DFT results

Q: What does B3LYP-D4/C-PCM with no outer waters give for the Si(C<sub>2</sub>O<sub>4</sub>)<sub>3</sub>²⁻ ion in water solution (octahedral, singlet, ligand bound by 6 carboxyl O; ligand, in any protonation state: oxalate)?
A: The largest harmonic wavenumber is 1815 1/cm.

Task: estimate the B3LYP-D4/C-PCM with no outer waters result for aqueous [Y(HSO4)(H2O)8]²⁺ (tricapped trigonal prismatic, singlet, ligand bound by 1 sulfuryl O, protonated at sulfuryl O; ligand, in any protonation state: sulfate).
Answer: largest harmonic wavenumber 3838 1/cm

Task: estimate the B3LYP-D4/C-PCM with no outer waters result for [As(H<sub>2</sub>PO<sub>4</sub>)<sub>2</sub>(OH)<sub>4</sub>]⁻ in aqueous solution (octahedral, singlet, ligand bound by 2 phosphoryl O, protonated at phosphoryl O ×4; ligand, in any protonation state: phosphate).
Answer: largest harmonic wavenumber 3771 1/cm

Task: estimate the B3LYP-D4/C-PCM with no outer waters result for [CrO<sub>2</sub>(C<sub>3</sub>H<sub>3</sub>O<sub>4</sub>)(OH)](aq) (tetrahedral, singlet, ligand bound by 1 carboxyl O, protonated at carboxyl O; ligand, in any protonation state: malonate).
Answer: largest harmonic wavenumber 3690 1/cm

Task: estimate the B3LYP-D4/C-PCM with no outer waters result for [Co(C<sub>2</sub>H<sub>8</sub>N<sub>2</sub>)<sub>3</sub>]²⁺(aq) (octahedral, quartet, ligand bound by 6 amine N; ligand, in any protonation state: ethylenediamine).
Answer: largest harmonic wavenumber 3554 1/cm

Q: What does B3LYP-D4/C-PCM with no outer waters give for aqueous [TeO2(HO2)2(OH)2]²⁻ (octahedral, singlet, ligand bound by 2 O, protonated at O ×2; ligand, in any protonation state: peroxide)?
A: The largest harmonic wavenumber is 3749 1/cm.

Task: estimate the B3LYP-D4/C-PCM with no outer waters result for [Ge(C<sub>6</sub>H<sub>4</sub>NO<sub>2</sub>)(OH)<sub>3</sub>(H<sub>2</sub>O)](aq) (distorted octahedral, singlet, ligand bound by 1 carboxyl O and 1 ring N; ligand, in any protonation state: picolinate).
Answer: largest harmonic wavenumber 3816 1/cm

Q: What does B3LYP-D4/C-PCM with no outer waters give for [Y(C<sub>6</sub>H<sub>6</sub>O<sub>7</sub>)(H<sub>2</sub>O)<sub>5</sub>]+ in aqueous media (square antiprismatic, singlet, ligand bound by 1 alcohol OH and 2 carboxyl O, protonated at carboxyl O and coordinated alcohol O; ligand, in any protonation state: citrate)?
A: The largest harmonic wavenumber is 3836 1/cm.

Q: What does B3LYP-D4/C-PCM with no outer waters give for [Cd(C<sub>2</sub>H<sub>3</sub>O<sub>2</sub>)(OH)(H<sub>2</sub>O)<sub>3</sub>](aq) (distorted trigonal bipyramidal, singlet, ligand bound by 1 carboxyl O; ligand, in any protonation state: acetate)?
A: The largest harmonic wavenumber is 3832 1/cm.

Task: estimate the B3LYP-D4/C-PCM with no outer waters result for aqueous [Au(C2H7NO)2(H2O)]³⁺ (square planar, singlet, ligand bound by 1 alcohol OH and 2 amine N, protonated at alcohol O and coordinated alcohol O; ligand, in any protonation state: ethanolamine).
Answer: largest harmonic wavenumber 3745 1/cm

Task: estimate the B3LYP-D4/C-PCM with no outer waters result for [Ti(NO<sub>3</sub>)(H<sub>2</sub>O)<sub>5</sub>]²⁺(aq) (pentagonal bipyramidal, doublet, ligand bound by 2 O; ligand, in any protonation state: nitrate).
Answer: largest harmonic wavenumber 3813 1/cm

Task: estimate the B3LYP-D4/C-PCM with no outer waters result for [Ce(C<sub>2</sub>O<sub>4</sub>)(H<sub>2</sub>O)<sub>7</sub>]+ in aqueous media (capped square antiprismatic, doublet, ligand bound by 2 carboxyl O; ligand, in any protonation state: oxalate).
Answer: largest harmonic wavenumber 3842 1/cm

Q: What does B3LYP-D4/C-PCM with no outer waters give for aqueous [Hf(C7H5O2)(OH)3(H2O)2] (distorted pentagonal bipyramidal, singlet, ligand bound by 2 carboxyl O; ligand, in any protonation state: benzoate)?
A: The largest harmonic wavenumber is 3834 1/cm.

Task: estimate the B3LYP-D4/C-PCM with no outer waters result for the Hf(C<sub>9</sub>H<sub>6</sub>NO)(OH)<sub>5</sub>²⁻ ion in water solution (pentagonal bipyramidal, singlet, ligand bound by 1 phenolic O and 1 ring N; ligand, in any protonation state: 8-hydroxyquinolinate).
Answer: largest harmonic wavenumber 3833 1/cm

Task: estimate the B3LYP-D4/C-PCM with no outer waters result for [Mg(C<sub>2</sub>O<sub>4</sub>)(OH)(H<sub>2</sub>O)<sub>3</sub>]⁻ in aqueous solution (octahedral, singlet, ligand bound by 2 carboxyl O; ligand, in any protonation state: oxalate).
Answer: largest harmonic wavenumber 3841 1/cm

Q: What does B3LYP-D4/C-PCM with no outer waters give for aqueous [MoO2(C7H4O3)(OH)(H2O)]⁻ (distorted octahedral, singlet, ligand bound by 1 carboxyl O and 1 phenolic O; ligand, in any protonation state: salicylate)?
A: The largest harmonic wavenumber is 3840 1/cm.

Q: What does B3LYP-D4/C-PCM with no outer waters give for [Pt(C<sub>2</sub>H<sub>3</sub>N<sub>3</sub>)(OH)<sub>4</sub>(H<sub>2</sub>O)](aq) (octahedral, singlet, ligand bound by 1 ring N, protonated at ring N; ligand, in any protonation state: 1,2,4-triazole)?
A: The largest harmonic wavenumber is 3768 1/cm.

Q: What does B3LYP-D4/C-PCM with no outer waters give for the TeO<sub>2</sub>(C<sub>2</sub>H<sub>3</sub>O<sub>2</sub>)(OH)<sub>3</sub>²⁻ ion in water solution (octahedral, singlet, ligand bound by 1 carboxyl O; ligand, in any protonation state: acetate)?
A: The largest harmonic wavenumber is 3754 1/cm.

Task: estimate the B3LYP-D4/C-PCM with no outer waters result for aqueous-phase [Cr(C<sub>2</sub>H<sub>7</sub>NO)(C<sub>2</sub>H<sub>8</sub>NO)(OH)(H<sub>2</sub>O)<sub>2</sub>]3+ (octahedral, quartet, ligand bound by 2 alcohol OH and 1 amine N, protonated at amine N and coordinated alcohol O ×2; ligand, in any protonation state: ethanolamine).
Answer: largest harmonic wavenumber 3799 1/cm

Q: What does B3LYP-D4/C-PCM with no outer waters give for [Ta(HPO<sub>4</sub>)(H<sub>2</sub>PO<sub>4</sub>)(OH)<sub>3</sub>]⁻ in aqueous solution (distorted octahedral, singlet, ligand bound by 3 phosphoryl O, protonated at phosphoryl O ×3; ligand, in any protonation state: phosphate)?
A: The largest harmonic wavenumber is 3878 1/cm.

Task: estimate the B3LYP-D4/C-PCM with no outer waters result for aqueous [Cr(C3H3O4)(H2O)4]²⁺ (octahedral, quartet, ligand bound by 2 carboxyl O, protonated at carboxyl O; ligand, in any protonation state: malonate).
Answer: largest harmonic wavenumber 3789 1/cm

Q: What does B3LYP-D4/C-PCM with no outer waters give for [Cu(C<sub>2</sub>H<sub>4</sub>NO<sub>2</sub>)<sub>3</sub>]⁻ in aqueous solution (distorted square pyramidal, doublet, ligand bound by 3 amine N and 2 carboxyl O; ligand, in any protonation state: glycinate)?
A: The largest harmonic wavenumber is 3553 1/cm.

Q: What does B3LYP-D4/C-PCM with no outer waters give for [Sc(C<sub>2</sub>H<sub>4</sub>NO<sub>2</sub>)(OH)(H<sub>2</sub>O)<sub>4</sub>]+ in aqueous media (pentagonal bipyramidal, singlet, ligand bound by 1 amine N and 1 carboxyl O; ligand, in any protonation state: glycinate)?
A: The largest harmonic wavenumber is 3845 1/cm.

Q: What does B3LYP-D4/C-PCM with no outer waters give for [Ga(C<sub>10</sub>H<sub>13</sub>N<sub>2</sub>O<sub>8</sub>)(H<sub>2</sub>O)](aq) (octahedral, singlet, ligand bound by 2 amine N and 3 carboxyl O, protonated at carboxyl O; ligand, in any protonation state: ethylenediaminetetraacetate)?
A: The largest harmonic wavenumber is 3760 1/cm.